Formula; System; Functional; Strain energy per atom [meV atom⁻¹]; Average in-plane stress (tensile positive) [GPa]
K2NiF4-type Ba2ZrS4; under biaxial strain of +1% in the (001) plane, other dimensions fixed; LDA; 2.788; 1.628